Calculations on W(N3)6 [P-3, trigonal] with a fit to the RPA's screening (on r2SCAN's bands) yield an inverse range of the screening of 1.24 Å⁻¹.

With a fit to the RPA's screening (on r2SCAN's bands), we obtain for ScGaO3 [P63cm] an inverse range of the screening of 1.45 Å⁻¹.

With a fit to the RPA's screening (on r2SCAN's bands), we obtain for CdGeO3 ilmenite [R-3] an inverse range of the screening of 1.46 Å⁻¹.

Calculations on Ti(CO3)2 [Pa-3, cubic] with a fit to the RPA's screening (on r2SCAN's bands) yield an inverse range of the screening of 1.29 Å⁻¹.

Calculations on the strontium cadmium phosphide SrCd2P2 [P-3m1, trigonal] with a fit to the RPA's screening (on r2SCAN's bands) yield an inverse range of the screening of 1.24 Å⁻¹.

With a fit to the RPA's screening (on r2SCAN's bands), we obtain for the barium gallium aluminum selenide BaGaAlSe4 [P4/nbm, tetragonal] an inverse range of the screening of 1.18 Å⁻¹.

Calculations on the calcium beryllium nitride Ca2BeN2 [P2_1/c, monoclinic] with a fit to the RPA's screening (on r2SCAN's bands) yield an inverse range of the screening of 1.32 Å⁻¹.

Calculations on wurtz-kesterite Cu2ZnSiS4 with a fit to the RPA's screening (on r2SCAN's bands) yield an inverse range of the screening of 1.31 Å⁻¹.

Calculations on BiIn7Si8O28 [C2, monoclinic] with a fit to the RPA's screening (on r2SCAN's bands) yield an inverse range of the screening of 1.39 Å⁻¹.

With a fit to the RPA's screening (on r2SCAN's bands), we obtain for Ba3(AsO4)2 [R-3m] an inverse range of the screening of 1.39 Å⁻¹.

With a fit to the RPA's screening (on r2SCAN's bands), we obtain for Sr2SiS4 [P21/m] an inverse range of the screening of 1.27 Å⁻¹.

With a fit to the RPA's screening (on r2SCAN's bands), we obtain for the barium holmium oxide Ba3Ho2O6 [I4/mmm, tetragonal] an inverse range of the screening of 1.34 Å⁻¹.

Calculations on the magnesium zinc selenide Mg3ZnSe4 [P-43m, cubic] with a fit to the RPA's screening (on r2SCAN's bands) yield an inverse range of the screening of 1.16 Å⁻¹.

Calculations on TlYP2Se6 [P2_1, monoclinic] with a fit to the RPA's screening (on r2SCAN's bands) yield an inverse range of the screening of 1.20 Å⁻¹.

Calculations on YZnPO [R-3m, rhombohedral] with a fit to the RPA's screening (on r2SCAN's bands) yield an inverse range of the screening of 1.34 Å⁻¹.

Calculations on the cadmium zinc telluride CdZn4Te5 [P3m1, trigonal] with a fit to the RPA's screening (on r2SCAN's bands) yield an inverse range of the screening of 1.16 Å⁻¹.

With a fit to the RPA's screening (on r2SCAN's bands), we obtain for KSb2Se4 [P-1, triclinic] an inverse range of the screening of 1.16 Å⁻¹.

Calculations on the silver magnesium gallium telluride AgMgGaTe3 [Cc, monoclinic] with a fit to the RPA's screening (on r2SCAN's bands) yield an inverse range of the screening of 1.13 Å⁻¹.

With a fit to the RPA's screening (on r2SCAN's bands), we obtain for the cesium cadmium telluride Cs3CdTe3 [C2/m, monoclinic] an inverse range of the screening of 1.11 Å⁻¹.

With a fit to the RPA's screening (on r2SCAN's bands), we obtain for Ag2HgGeTe2S2 [C2, monoclinic] an inverse range of the screening of 1.20 Å⁻¹.

Calculations on Al2Si2O7 [C2/c, monoclinic] with a fit to the RPA's screening (on r2SCAN's bands) yield an inverse range of the screening of 1.44 Å⁻¹.

With a fit to the RPA's screening (on r2SCAN's bands), we obtain for MgHg3Te4 [I-42m] an inverse range of the screening of 1.11 Å⁻¹.

With a fit to the RPA's screening (on r2SCAN's bands), we obtain for SnGeSe2 [Pmc2_1, orthorhombic] an inverse range of the screening of 1.21 Å⁻¹.

Calculations on Ra5Ga6O14 [Cmc21] with a fit to the RPA's screening (on r2SCAN's bands) yield an inverse range of the screening of 1.33 Å⁻¹.